First-principles data

With hybrid DFT (HSE06), we obtain for ZnNa2SiSe3S in P-4m2 a theoretical band gap of 3.17 eV.

Calculations on Cd2Ca2As2Te in R-3m with HSE06+D3 yield a theoretical band gap of 1.56 eV.

With hybrid DFT (HSE06), we obtain for BeLiN in Cmce a theoretical band gap of 3.60 eV.

With hybrid DFT (HSE06), we obtain for In26MoP26Cl in R3m a theoretical band gap of 0.00 eV.

Calculations on YSF in P213 with r2SCAN+rVV10 yield a theoretical band gap of 4.25 eV.

With DFT (r2SCAN), we obtain for Ta48CrSi15 in P1 a theoretical band gap of 0.00 eV.

Calculations on Zr3O3N2 in C2/c with DFT (r2SCAN) yield a theoretical band gap of 2.29 eV.

With hybrid DFT (HSE06), we obtain for Ac4SbSi2O8Br in P21/m a theoretical band gap of 2.91 eV.

With hybrid DFT (HSE06), we obtain for MgAg2GeO4 in Pc a theoretical band gap of 2.16 eV.

With hybrid DFT (HSE06), we obtain for LuGdRbCsO4 in Pmma a theoretical band gap of 4.27 eV.

Calculations on hafnium germanate in I41/amd with DD-r2SCANH with spin-orbit coupling yield a theoretical band gap of 7.45 eV.

Calculations on Au6V2Ti2N3 in R-3m with DFT (r2SCAN) yield a theoretical band gap of 0.00 eV.

With hybrid DFT (HSE06), we obtain for Ta3AgSr4O12 in P21/c a theoretical band gap of 2.33 eV.

Calculations on Na2SeS in P-3m1 with r2SCAN+rVV10 yield a theoretical band gap of 1.11 eV.

Calculations on Sn6In4Zn2Ba7Br2 in R-3m with r2SCAN+rVV10 yield a theoretical band gap of 0.00 eV.

Calculations on Ti3GeO8 in P4122 with an optimally tuned hybrid with spin-orbit coupling yield a theoretical band gap of 4.50 eV.

Calculations on Nb4Cu4BiLiCs10Te20 in C2 with r2SCAN+rVV10 yield a theoretical band gap of 0.44 eV.

With hybrid DFT (HSE06), we obtain for Ti3Cu2O7 in P-1 a theoretical band gap of 2.41 eV.

Calculations on CdCu2O4 in P2/c with hybrid DFT (HSE06) yield a theoretical band gap of 1.66 eV.

Calculations on NaKSi2O5 in P-1 with hybrid DFT (HSE06) yield a theoretical band gap of 6.18 eV.

Calculations on Mg6Ge9N16 in P1 with hybrid DFT (HSE06) yield a theoretical band gap of 2.98 eV.

With hybrid DFT (HSE06), we obtain for ZnZr6N3 in P21/m a theoretical band gap of 0.00 eV.

Calculations on V7Nb5O30 in P2 with hybrid DFT (HSE06) yield a theoretical band gap of 3.07 eV.

With hybrid DFT (HSE06), we obtain for Tl2Si2O7 in C2/m a theoretical band gap of 2.66 eV.